At the ωB97M-V//ωB97X-D3(BJ) level, gaseous GaH2(OSiMe3) (name: dihydrido(trimethylsiloxo)gallium) (remark: not checked against measurements) shows a vertical ionization energy of 9.91 eV, an adiabatic ionization energy of 8.92 eV, an adiabatic electron affinity of 0.41 eV and an anion vertical detachment energy of 1.44 eV.